Simulation summary

## Sc8AsP3Te4 [R-3m]
HISS results
calculated band gap: 0.00 eV

## HfTiFe<sub>4</sub> [P-3m1, trigonal]
DFT (PBEsol) results
polycrystalline shear wave velocity: 2.912 km s⁻¹
elastic-constant Debye temperature T<sub>D</sub>: 412.3 K

## Pb<sub>2</sub>SiC [R3m, rhombohedral], at a pressure of 1 GPa
HISS results
calculated band gap: 0.00 eV

## CoZr<sub>4</sub>N<sub>5</sub> [I4/m, tetragonal]
LDA (VWN) results
remark: not the ground state
DOS within ~0.2 eV of E<sub>F</sub>: 0.331 states/eV per atom
spin polarization around the Fermi energy: -25.12 %
largest atomic spin magnetic moment: 2.047 μ_B

## NbPt<sub>2</sub>Se<sub>4</sub>Te<sub>2</sub> [Cm, monoclinic], +0.5% axial strain in the [010] direction
r2SCAN+rVV10 results
average volume per atom: 23.8 A^3/atom

## Hf3Pd5 [P4/mmm]
MS2 results
average volume per atom: 16.8 A^3/atom

## Cs<sub>2</sub>TeO<sub>3</sub> [P321, trigonal]
DFT-LDA results
calculated minimum direct band gap: 3.598 eV

## CsBe<sub>4</sub>As<sub>3</sub> [P4/mmm, tetragonal], +3% axial strain in the [001] direction
hybrid DFT (HSE06) results
average volume per atom: 19.1 A^3/atom